First-principles data

Calculations on the (100) surface of MgHg2Se3 (Imm2) (6.5 Å film) with DFT-LDA yield an ionization potential of 5.6 eV.
With DFT (PBEsol), we obtain for the (010) surface of SrCuMnTe₃ (P2₁/m) (slab thickness = 8.3 Å) a density of states within about 0.2 eV of the Fermi level of 0.292 states/eV per atom, a spin polarisation near the Fermi level of 99.69 % and a largest spin moment on one atom of 3.744 μB.
Calculations on Sr2AgGa (Amm2) with hybrid DFT (HSE06) (remark: doubtful: it includes the strain energy of another functional's geometry) yield an energy of formation of -0.3 eV per atom.
Calculations on Pb replacing Ca (Pb_Ca) in BaCaS₂ (P6₃/mmc) (1 of 8 replaced) with rev-vdW-DF2 (remark: doubtful: it includes the strain energy of another functional's geometry) yield a substitution energy of 3.3 eV.
With DFT-LDA, we obtain for the (11-20) surface of RbNbCl₆ (R-3m) (slab thickness = 19.2 Å) an ionization potential of 7.5 eV.
Calculations on Mg₄Cu₂Zn (R-3m) with DFT (PBEsol) yield a lowest optical phonon at the zone centre (negative if imaginary) of 84.20 cm⁻¹.
With DFT (PBEsol), we obtain for Au substituting for Ag in Ag2ZnSnS4 (I-42m) (1 in 8) a substitution energy of 0.5 eV.
Calculations on a neutral vacant W site (Va_W) (site 3 of 3) in W₃VS₇Se (P3m1) (relative to the pure elements, supercell of 36 atoms) with rVV10 yield a defect formation energy of 4.6 eV.
Calculations on S replacing Se (S_Se) (site 4 of 7) in Pb₆Sn₂Se₇Te (Pm) (1 of 14 replaced) with r2SCAN+SOC (remark: doubtful: it includes the strain energy of another functional's geometry) yield a substitution energy of 0.0 eV.
Calculations on Ba₂Pb₄HfO₈ (I4/mmm) with hybrid DFT (HSE06) yield a calculated band gap of 1.8 eV.
With hybrid DFT (HSE06), we obtain for Ca₆SbP₅ (P31m) an onset of strong absorption (10 per μm) of 2.398 eV, a reflectance at 589 nm of 29.89 %, a refractive index at 193 nm of 1.372 and an extinction coefficient at 193 nm of 1.922.
With DFT (PBEsol), we obtain for Ga replacing Co (Ga_Co) in Fe₂Co (P-3m1) (1 of 9 replaced) a lattice constant a of 3.967 Å, a lattice constant c of 2.437 Å, a mean distance from the doped site to its 8 nearest neighbours of 2.472 Å and a change in volume per atom of 0.319 %.